{"formula": "HfTi2CN2", "sg": "P3m1, #156", "case": "constrained to the HfZr2CN2 lattice", "xc": "DFT (PBEsol)", "resistivity times mean free path, ρλ (along c) [10⁻¹⁶ Ω m²]": 15.73}
{"formula": "LaFeGe3", "sg": "I4mm, #107", "xc": "DFT (PBEsol)", "resistivity times mean free path, ρλ (along c) [10⁻¹⁶ Ω m²]": 13.54}
{"formula": "TaAs", "sg": "P-62m, #189", "xc": "DFT (PBE)", "resistivity times mean free path, ρλ (along c) [10⁻¹⁶ Ω m²]": 29.45}
{"formula": "YCo2Ge2", "sg": "I4/mmm, #139", "xc": "DFT (PBEsol)", "resistivity times mean free path, ρλ (along c) [10⁻¹⁶ Ω m²]": 10.05}
{"formula": "ZrHf2C2N", "sg": "P3m1", "xc": "DFT (PBEsol)", "resistivity times mean free path, ρλ (along c) [10⁻¹⁶ Ω m²]": 22.01}
{"formula": "LaCu2Si2", "sg": "I4/mmm", "xc": "DFT (PBEsol)", "resistivity times mean free path, ρλ (along c) [10⁻¹⁶ Ω m²]": 14.42}
{"formula": "LaFe2Si2", "sg": "I4/mmm, #139", "xc": "DFT (PBE)", "resistivity times mean free path, ρλ (along c) [10⁻¹⁶ Ω m²]": 9.046}
{"formula": "AgAl", "sg": "R-3m, #166", "xc": "AM05", "resistivity times mean free path, ρλ (along c) [10⁻¹⁶ Ω m²]": 11.98}
{"formula": "BaPtCd", "sg": "P-6m2, #187", "xc": "DFT (PBEsol)", "remark": "doubtful", "resistivity times mean free path, ρλ (along c) [10⁻¹⁶ Ω m²]": 38.40}
{"formula": "WC-type NbN", "xc": "DFT (PBEsol)", "resistivity times mean free path, ρλ (along c) [10⁻¹⁶ Ω m²]": 76.54, "energy relative to the P63/mmc structure [meV/atom]": -32.57}
{"formula": "1T-TiTe2", "sg": "P-3m1", "case": "at 4 GPa", "xc": "PBE+D3(BJ)", "remark": "doubtful", "resistivity times mean free path, ρλ (along c) [10⁻¹⁶ Ω m²]": 39.90}
{"formula": "RuNiAl3", "sg": "I4mm, #107", "xc": "DFT (PBE)", "resistivity times mean free path, ρλ (along c) [10⁻¹⁶ Ω m²]": 38.84}
{"formula": "SrAl2Ge2", "sg": "P-3m1, #164", "case": "constrained to the CaAl2Ge2 lattice", "xc": "DFT (PBEsol)", "resistivity times mean free path, ρλ (along c) [10⁻¹⁶ Ω m²]": 76.80}
{"formula": "B11 TiAg", "sg": "P4/nmm", "xc": "DFT (PBEsol)", "resistivity times mean free path, ρλ (along c) [10⁻¹⁶ Ω m²]": 18.65}
{"formula": "ε-TaN", "sg": "P-62m, #189", "xc": "DFT (PBE)", "resistivity times mean free path, ρλ (along c) [10⁻¹⁶ Ω m²]": 37.56}
{"formula": "Ni2Ga3", "sg": "P-3m1, #164", "xc": "DFT (PBE)", "resistivity times mean free path, ρλ (along c) [10⁻¹⁶ Ω m²]": 18.46}
{"formula": "AuAg2Sn", "sg": "P-6m2, #187", "xc": "DFT (PBEsol)", "resistivity times mean free path, ρλ (along c) [10⁻¹⁶ Ω m²]": 12.21, "Poisson's ratio (Hill average)": 0.433, "longitudinal speed of sound in a polycrystal [km/s]": 3.151, "transverse speed of sound in a polycrystal [km/s]": 1.079, "elastic Debye temperature [K]": 137.5}
{"formula": "hexagonal close-packed Sr", "xc": "DFT (PBEsol)", "resistivity times mean free path, ρλ (along c) [10⁻¹⁶ Ω m²]": 20.44}
{"formula": "LiMg", "sg": "P4/mmm, #123", "xc": "revPBE", "resistivity times mean free path, ρλ (along c) [10⁻¹⁶ Ω m²]": 10.19}
{"formula": "NbRuNiSi2", "sg": "I-4m2, #119", "xc": "DFT (PBE)", "resistivity times mean free path, ρλ (along c) [10⁻¹⁶ Ω m²]": 8.029}
{"formula": "L10 AuCu", "xc": "WC", "resistivity times mean free path, ρλ (along c) [10⁻¹⁶ Ω m²]": 9.106}
{"formula": "VWN", "sg": "P4/nmm, #129", "case": "constrained to the ZrWN lattice", "xc": "DFT (PBEsol)", "resistivity times mean free path, ρλ (along c) [10⁻¹⁶ Ω m²]": 673.1}
{"formula": "NiMo2", "sg": "I4/mmm, #139", "case": "constrained to the TiMo2 lattice", "xc": "DFT (PBEsol)", "resistivity times mean free path, ρλ (along c) [10⁻¹⁶ Ω m²]": 9.047}
{"formula": "TaCo2Ag", "sg": "P4/mmm, #123", "xc": "DFT (PBE)", "resistivity times mean free path, ρλ (along c) [10⁻¹⁶ Ω m²]": 55.82}